compound & space group & case & theory & calculated maximum bandgap in the neighbourhood of the Fermi energy [eV] & calculated energy separation between the highest filled and lowest empty states [eV] & experimental value \\
\hline
RbAuHgS$_2$ & P$\bar{1}$ & Se$_{S}$, site fraction 1/12 & HISS & 2.804 & 2.804 & - \\
GeS$_2$ & I$\bar{4}$2d & Na$_{Ge}$, site fraction 1/10 & MS-B86bl & 0.936 & 0.936 & undoped GeS2 (amorphous, glass): optical gap = 3.2 eV (approximate) \\